Crystal	Space group	System	Theory	Largest phase-matched effective d at 532 nm [pm/V]	Phase-matched d²/n³ at 532 nm [pm²/V²]	Powder's d at 532 nm [pm/V]	Largest d for like polarisations at 532 nm [pm/V]
Li2MgZrF8	I-4	wavelength: 532	at 532 nm, LDA carried to HSE06's gap by Miller's rule	0.00	0.00	0.15	0.21